At the HSE06-D3(BJ) on r2SCAN+rVV10 geometries level, monolayer PtSe2 on a polar monolayer of α-In2Se3-type In2Te3 (2×2 on √3×√3 cells, rotated by 30°, the polar layer strained to fit, the polar layer's dipole towards PtSe2, which lies on its fourfold side) (remark: not checked against measurements) shows an electrostatic potential difference (top vacuum minus bottom vacuum) of 0.939 V.